{"compound": "GaSb (F-43m) with In replacing 3.12% of the Ga atoms (5.5×10²⁰ cm⁻³)", "system": "ordered array of neutral impurities with -43m local symmetry, at the pure host's r2SCAN+rVV10 lattice parameters", "method": "r²SCAN", "remark": "not checked against measurements", "average bond length around In [Å]": 2.770, "displacement of the In atom from its ideal lattice site [Å]": 0.00, "avg. NN bond length of the replaced host atom (undoped) [Å]": 2.643}